Simulation summary

| formula | case | method | remark | result |
|---|---|---|---|---|
| I4/mcm Fe2B(211) on Cmce BaB2Se6(001) | - | r2SCAN+rVV10 with HSE06 band edges | this method failed a lab check: a barrier's change between two metals on one substrate | φBn 1.11 eV; φBp 1.48 eV |
| interstitial O at the CoSi2(001)/Si0.5Ge0.5(001) interface | 0.81×10¹⁴ per cm² | r2SCAN meta-GGA | the contact is strongly strained; an idealized interface; this method failed its lab check | segregation energy from bulk Si0.5Ge0.5 -0.10 eV; segregation energy from bulk CoSi2 -1.42 eV |
| monolayer MoSe2/Re(0001) | - | r2SCAN+rVV10 with HSE06 band edges | this method failed a lab check: a barrier's change between two contacts, against spectra | φBn 0.675 eV; φBp 1.13 eV |
| P-6m2 NbN(10-10) on F-43m BAs(110) | - | r2SCAN+rVV10 | - | shortest interfacial contact distance 1.50 Å; interface dipole 1.23 eV |
| junction between GaAs and ZnS0.125Se0.5Te0.375 (substrate: GaAs(110)) | - | HSE06 + SOC | - | barrier height for holes going from GaAs to ZnS0.125Se0.5Te0.375 0.345 eV; calculated energy gap of GaAs 1.304 eV; calculated energy gap of ZnS0.125Se0.5Te0.375 1.980 eV |
| interface between Rh(111) and ZnF2(100) | - | r2SCAN+rVV10 | - | interface spacing 2.02 Å |
| ScGa3/4H-SiC(0001) stack | - | r2SCAN meta-GGA | - | interfacial energy 1.23 J m⁻² |
| cubic MgAg(110) grown on β-BaB2O4(11-20) | - | r2SCAN+rVV10 | - | shortest interfacial contact distance 2.00 Å; interface dipole 2.52 eV |
| interface between Ca(001) and LaOBr(001) | - | r2SCAN+rVV10 | - | interface spacing 2.90 Å |
| AlB2-type YSi2(11-20) grown on hexagonal BaAgSb(10-10) | - | r2SCAN+rVV10 | - | shortest interfacial contact distance 2.40 Å; interface dipole 0.04 eV |
| cubic LaCd(110) grown on h-YInO3(11-20) | - | r2SCAN+rVV10 | this method failed a lab check: work of separation | work of interfacial separation 2.09 J m⁻² |
| tetragonal SnO(001) grown on trigonal MgO2H2(0001) | - | r2SCAN+rVV10 | - | work of interfacial separation 0.21 J m⁻²; shortest interfacial contact distance 2.83 Å; interface dipole 0.10 eV |